Simulation summary

crystal  method  result
adsorbed BH on Rh(211)  rev-vdW-DF2  shortest bond from adsorbate B to surface Rh 2.03 Å; shortest bond from adsorbate H to surface Rh 1.86 Å; B-H bond length within the adsorbate 1.48 Å
B2 adsorbed on Si-terminated MnP-type RhSi(011) (axes b < a < c)  rev-vdW-DF2  shortest bond from adsorbate B to surface Rh 2.03 Å; shortest bond from adsorbate B to surface Si 2.13 Å; B-B bond length within the adsorbate 1.64 Å